First-principles data

When PdNiSn$_2$ intermetallic (space group #11) is calculated with LDA, the E$_f$ is -0.33 eV per atom.
We ran MACE-MPA-0 (machine-learned potential) on antiperovskite Ca$_3$PbO (space group #221) and found that its E$_f$ is -1.62 eV per atom.
We ran r2SCAN on gallium carbide (Ga$_4$C) (space group #166) and found that its E$_f$ is 0.25 eV per atom.
We ran PBEsol on InGaNAs (space group R3m) and found that its E$_f$ is 0.17 eV per atom.
When CsLaZr2Se6 (space group P-6m2) is calculated with LAK (remark: doubtful: it includes the strain energy of another functional's geometry), the E$_f$ is -1.43 eV per atom.
We ran PBE on hafnium tin oxide (HfSn$_3$O$_8$) (space group #115) and found that its E$_f$ is -1.94 eV per atom.
When rhenium molybdenum sulfide (ReMoS$_4$) (space group #187) is calculated with rev-vdW-DF2, the E$_f$ is -0.78 eV per atom.
When scandium aluminum nitride (ScAlN$_2$) (space group #33) is calculated with r²SCAN+rVV10, the E$_f$ is -1.79 eV per atom.
When Ag$_7$CuNi$_4$Sn$_4$ intermetallic (space group #6) is calculated with r2SCAN (remark: doubtful: it includes the strain energy of another functional's geometry), the E$_f$ is 0.08 eV per atom.
When Mg$_3$SeTe$_2$ (space group #21) is calculated with LDA (remark: doubtful: it includes the strain energy of another functional's geometry), the E$_f$ is -0.88 eV per atom.
We ran r2SCAN on tin platinum telluride (SnPtTe$_4$) (space group #10) (remark: doubtful: it includes the strain energy of another functional's geometry) and found that its E$_f$ is -0.27 eV per atom.
When BaFCl (space group P4/nmm) is calculated with MS2 (remark: doubtful: it includes the strain energy of another functional's geometry), the E$_f$ is -3.34 eV per atom.
We ran revPBE on chromium niobium vanadium nitride (CrNbVN$_3$) (space group #190) (remark: doubtful: it includes the strain energy of another functional's geometry) and found that its E$_f$ is -0.97 eV per atom.
When Pd2Pt2GeSi3 (space group Pm) is calculated with r2SCAN (remark: doubtful: it includes the strain energy of another functional's geometry), the E$_f$ is -0.57 eV per atom.
We ran PBE on Cd7Ge (space group P4/mmm) and found that its E$_f$ is 0.02 eV per atom.
We ran rev-vdW-DF2 on TaSiC2 (space group P3m1) and found that its E$_f$ is -0.07 eV per atom.
When silver copper gallium antimonide (Ag$_3$Cu$_3$GaSb) (space group #160) is calculated with LDA (remark: doubtful: it includes the strain energy of another functional's geometry), the E$_f$ is 0.17 eV per atom.
When lithium aluminum lead oxide (LiAlPb$_2$O$_6$) (space group #123) is calculated with LDA (remark: doubtful: it includes the strain energy of another functional's geometry), the E$_f$ is -0.94 eV per atom.
We ran r2SCAN on PbHgTe2 (space group P3m1) (remark: doubtful: it includes the strain energy of another functional's geometry) and found that its E$_f$ is -0.18 eV per atom.
We ran SevenNet-l3i5 (machine-learned potential) on CoCuAl intermetallic (space group #216) and found that its E$_f$ is 0.09 eV per atom.
When Al$_5$BN$_6$ (space group #146) is calculated with MACE-MPA-0 (machine-learned potential), the E$_f$ is -1.28 eV per atom.
When NbRe$_3$ intermetallic (space group #65) is calculated with PBEsol, the E$_f$ is 0.11 eV per atom.
We ran RPBE on zirconium titanium oxide (ZrTi$_3$O$_8$) (space group #156) (remark: doubtful: it includes the strain energy of another functional's geometry) and found that its E$_f$ is -2.98 eV per atom.
We ran optB88-vdW on tantalum arsenide (TaAs) (space group #225) and found that its E$_f$ is 0.06 eV per atom.